First-principles data

AlN (aluminium nitride), C-C pair (C_N–C_N), charge +4, Cs symmetry, atom: the other of the defect's two C, with 1 C and 3 Al as neighbours / r²SCAN / Einstein frequency along the stiffest axis (all other atoms fixed): 1321 1/cm / Einstein wavenumber along the intermediate principal axis (all other atoms fixed): 442 1/cm / Einstein-oscillator wavenumber ν̃_E for one atom vibrating along its axis of smallest force constant in an otherwise rigid lattice: 420 1/cm
4H-SiC in P63mc, P on Si's site next to interstitial F, 4H polytype, charge 0, Cs symmetry, atom: the defect's P, with 4 C as neighbours / r²SCAN (remark: further local modes may be missing) / Einstein frequency along the stiffest axis (all other atoms fixed): 516 1/cm / Einstein wavenumber along the intermediate principal axis (all other atoms fixed): 512 1/cm / Einstein-oscillator wavenumber ν̃_E for one atom vibrating along its axis of smallest force constant in an otherwise rigid lattice: 486 1/cm